{"formula": "In on Sn's site in free-standing monolayer 1T-SnS2", "xc": "HSE", "remark": "such sites, shapes and spins missed their lab check", "total spin moment, charge state 0 [Bohr magnetons]": 1, "minimum In–S distance for defect charge 0 [Å]": 2.61, "Bader net charge on indium in charge state 0 [e]": 1.40, "total spin moment, charge state -1 [Bohr magnetons]": 0.0, "minimum In–S distance for defect charge -1 [Å]": 2.63, "Bader net charge on indium in charge state -1 [e]": 1.45}
{"formula": "P_In near the interface of Al2O3 on InP(001) with In termination", "case": "0.9 Å into the InP from interface 1, the upper cation-terminated (001) face of InP against Al2O3, at a site bonded to 3 O + 2 P", "xc": "HSE", "remark": "one site in one model", "integrated spin density in charge state 0 [Bohr magnetons]": 0.00, "closest-neighbor bond length of the P atom, to O, charge state 0 [Å]": 1.571, "net atomic charge on the P atom from IAO population analysis, charge state 0 [e]": 0.77}
{"formula": "interface-adjacent H interstitial at the coherent Al0.25Ga0.75N/GaN(0001) heterointerface", "case": "N-face (000-1) GaN against Al0.25Ga0.75N, interface 2, 2.5 Å into the GaN, neighbours 1 N (charge +1) or 3 Ga (charge -1)", "xc": "HSE", "remark": "one site in one model", "integrated spin density in charge state 0 [Bohr magnetons]": 1, "net atomic charge on the H atom from IAO population analysis, charge state 0 [e]": 0.05, "highest Hirshfeld atomic spin density, on H, q = 0 [Bohr magnetons]": 0.36}
{"formula": "O vacancy near the SiO2/4H-SiC(1-100) interface", "case": "4.6 Å from interface 2 in a-SiO2, coordinated by 2 Si", "xc": "HSE", "remark": "one site in one model", "integrated spin density in charge state -2 [Bohr magnetons]": 0.00, "nearest Si–Si spacing across the vacancy for q = -2 [Å]": 5.51}